Computed values

Compound & Symmetry & Case & Method & Remark & IP [eV] \\
\hline
BaCuCoF6 & C2 & (100) surface, 11.2 Å film & HISS & - & 8.0 \\
monoclinic Pb₄SSeTe₂ & Cm, no. 8 & (010) face, 11.0 Å film & DFT-PBEsol & - & 4.6 \\
SnGe4S2Te3 & R3m & (11-20) surface, 8.1 Å film & DFT-PBEsol & - & 4.8 \\
rhombohedral BiLi$_{2}$RbCl$_{6}$ & R-3 & (11-20) surface plane, 13.1 Å film & DFT-PBEsol & doubtful: the cells may differ in a second way, such as a distortion that only some of them made, so their differences needn't come from the stated change & 6.8 \\
hexagonal AuCaP & P6$_{3}$/mmc & (11-20) surface plane, 6.3 Å film & DFT (r2SCAN) & - & 4.3 \\
trigonal CrLiSe$_{2}$ & P-3m1 & (11-20) surface plane, 10.9 Å film & DFT (r2SCAN) & - & 5.3 \\
Be2SnSiP4 & I-4 & (100) surface, 10.5 Å film & SCAN+rVV10 & - & 5.1 \\
monoclinic Li$_{3}$Cs$_{2}$Br$_{5}$ & C2/m & (010) surface plane, 8.7 Å film & DFT (r2SCAN) & - & 6.3 \\
trigonal dicesium cerium hexachloride & P-3m1 & (0001) surface plane, 12.0 Å film & DFT-PBEsol & - & 7.0 \\
InSbSSe2 & - & sheet & DFT-PBEsol & doubtful & 5.3 \\
Sr2ScNbO6 & P21/c & (010) surface, 5.7 Å film & r²SCAN+rVV10 & - & 5.1 \\
orthorhombic Cd$_{2}$SeTe & Pmc2$_{1}$ & (110) surface plane, 11.5 Å film & DFT (LDA) & - & 5.7 \\